Calculated properties

We ran DD-PBE0 on HSE06 geometries on N on O's site next to Zr on La's site in hexagonal La2O3 (P-3m1) (charge +3, spin 1/2, on the O site with 4 La at a mean 2.39 Å, about C1 symmetry, nucleus: Zr with 5 O at 2.08 to 2.17 Å and 1 N at 2.25 Å, part of the defect, 2.25 Å from the atom with the most spin) (remark: the isotropic part is numerically unsure by about 3 MHz; the isotropic part lacks core polarization) and found that its a_iso(⁹¹Zr) is 3.72 MHz.
We ran r2SCAN on HSE06 geometries on nitrogen on the oxygen site complexed with gallium on the zirconium site in monoclinic O₂Zr (P2₁/c, no. 14) (charge +1, spin 1/2, on the O site with 3 Zr at a mean 2.09 Å, about C1 symmetry, nucleus: Zr with 6 O at 2.03 to 2.30 Å and 1 N at 2.23 Å, 2.23 Å from the atom with the most spin) (remark: this charge is never the stable one; the isotropic part is numerically unsure by about 3 MHz; the isotropic part lacks core polarization; in a test radical the isotropic part was over 25% off the all-electron value) and found that its a_iso(⁹¹Zr) is 7.99 MHz.
We ran HSE06 on La on Hf's site next to W on Hf's site in HfZrO4 (Pc) (polar orthorhombic phase, Hf and Zr in alternate (001) planes, charge -1, spin 1, about C1 symmetry, nucleus: Zr with 7 O at 2.01 to 2.34 Å, 3.44 Å from the atom with the most spin) (remark: hardly checked against measurements for such a metal; the isotropic part is numerically unsure by about 3 MHz; the isotropic part lacks core polarization) and found that its a_iso(⁹¹Zr) is -4.99 MHz.
We ran DD-PBE0 on HSE06 geometries on a vacant oxygen site complexed with aluminum on the silicon site in tetragonal O₄SiZr (I4₁/amd, no. 141) (charge +2, spin 1/2, about C1 symmetry, nucleus: Zr with 8 O at 2.11 to 2.31 Å, 2.18 Å from the atom with the most spin) (remark: the isotropic part is numerically unsure by about 3 MHz; the isotropic part lacks core polarization) and found that its a_iso(⁹¹Zr) is 10.6 MHz.
We ran PBEsol on HSE06 geometries on zirconium on the hafnium site complexed with lanthanum on the hafnium site in orthorhombic HfO₂ (Pca2₁, no. 29) (charge 0, spin 1/2, about C1 symmetry, nucleus: Zr with 7 O at 1.98 to 2.31 Å, part of the defect, 3.69 Å from the atom with the most spin) (remark: a lower, rearranged state exists; the isotropic part is numerically unsure by about 3 MHz; the electron may be partly the host's own; the isotropic part lacks core polarization) and found that its a_iso(⁹¹Zr) is 0.10 MHz.
We ran HSE06 on zirconium on the silicon site complexed with gallium on the silicon site in quartz (O₂Si) (P3₂21, no. 154) (charge 0, spin 1/2, about C1 symmetry, nucleus: Zr with 4 O at 1.90 to 2.05 Å, part of the defect, 2.05 Å from the atom with the most spin) (remark: HSE06, which gave the structure, may spread the hole too far; the isotropic part is numerically unsure by about 3 MHz; the isotropic part lacks core polarization) and found that its a_iso(⁹¹Zr) is 16.3 MHz.